First-principles data

stannite-type SnMgCu2S4
functional: r2SCAN+rVV10
net magnetic moment μ: 0.0 μB/atom

Sn8MnBa9Ge9 (R3m, #160)
functional: r²SCAN
mass density: 5.61 g cm⁻³
energy above the lowest-energy combination of other phases: 43 meV atom⁻¹
cohesive energy of the solid: 3.66 eV/atom